Compound; Space group; Case; Method; Remark; Result
ordered Ta1.5Nb0.5O5; Amm2, no. 38; -; DFT-PBEsol; -; cell volume per atom 17.2 Å^3/atom
AlCo6Ir2Ta3; Cm, no. 8; at 3 GPa; DFT-PBEsol; -; density of states N(E) averaged over approximately EF ± 0.4 eV 1.104 states/eV per atom
TiHfPb2O6; Pmm2, no. 25; -; DFT-PBEsol; doubtful; average electron effective mass 1.02 m₀
Hf2SrSnO6; Amm2, no. 38; -; SevenNet-0+D3(BJ) (machine-learned potential); -; cell volume per atom 14.1 Å^3/atom
Sn2CuAu; Imm2, no. 44; -; PET-MAD-S 1.6 (machine-learned potential); -; cell volume per atom 20.9 Å^3/atom
GaIn4AsSb4; R-3m, no. 166; -; LAK; -; computed band-gap energy 0.00 eV
Zn5S3Se2; R3m; at 3 GPa; DFT-PBE; -; hole conductivity effective mass (directional harmonic mean) 0.350 m₀
AlCuCo; P3m1, no. 156; -; DFT-PBE; -; "DOS(EF) 0.817 states/eV per atom; Fermi velocity averaged over the Fermi surface 2.517 10⁵ m/s; spin polarization near EF -50.13 %; maximum site-projected spin moment 1.137 μB"
dimanganese arsenide (Mn2As); P4/nmm, no. 129; uniaxial strain ∥ [110]: -2.4%; DFT-PBEsol; -; mean transverse normal strain 0.474 %
Al2Ni; I4/mmm, no. 139; +2.25% [001]/[100] shear strain; PW91; -; computed band-gap energy 0.00 eV
ScInGa2O6; P-3m1; -; DFT (r2SCAN); -; "hole conductivity effective mass (directional harmonic mean) 2.354 m₀; isotropic shear modulus μ (Hill approximation) 87.40 GPa; Hill-averaged Young's modulus 229.0 GPa; stiffness matrix element C11 307.9 GPa; stiffness matrix element C12 159.5 GPa"
BiTiSc2O6; R3, no. 146; -; DFT-PBE; -; maximum site-projected spin moment 0.897 μB
CIPSe (CuInP2Se6); -; sheet, +2% uniaxial strain along the shortest lattice vector; DFT-PBEsol; -; "energy relative to the unstrained structure 1.979 meV/atom; uniaxial stress as force per unit width (positive for tension) 0.921 N/m"
TaMoSe4; P-6m2, no. 187; -; DFT (LDA); -; density of states N(E) averaged over approximately EF ± 0.2 eV 0.437 states/eV per atom
TaNSe; C2/m, no. 12; -; DFT (r2SCAN); -; hole conductivity effective mass (directional harmonic mean) 0.852 m₀
Ti2ZrHfO8; I-4, no. 82; biaxially strained by +2.4% in the (001) plane, cell otherwise fixed; DFT-PBE; -; average in-plane stress (tensile positive) 11.50 GPa